We ran r²SCAN on MgFeIr (space group Cmcm) and found that its cell volume per atom is 15.1 A^3/atom. When MgAuIn (space group F-43m) is calculated with r2SCAN+rVV10, the modulus of rigidity (G) is 24 GPa and the elastic modulus is 65 GPa.